DFT results

When trigonal CuTcO4(10-12) surface (#152) is calculated with r²SCAN+U, the surface energy is 0.23 J m-2. We ran r2SCAN on the (211) surface of Sc4Ge3 (I-43d) and found that its surface energy is 1.50 J m-2. When tetragonal Ti2Os4AlSb(2 0 1) surface (#123) is calculated with r2SCAN, the surface energy is 2.85 J m-2. We ran r2SCAN on tetragonal TiFeCo2(2 1 1) surface (#123) and found that its surface energy is 2.57 J m-2. We ran r2SCAN on tetragonal lanthanum oxyfluoride(2 0 1) surface (#129) and found that its surface energy is 0.79 J m-2. We ran r²SCAN+rVV10 on trigonal TlCu3O2(0001) surface (#164) (alternative termination) (remark: may be polar) and found that its surface energy is 0.55 J m-2. When hexagonal Sc2Ti3B2C4(0001) surface (#194) is calculated with r2SCAN, the surface energy is 3.29 J m-2. We ran r2SCAN on trigonal Pd3Ga2Sn4(10-11) surface (#164) and found that its surface energy is 0.63 J m-2.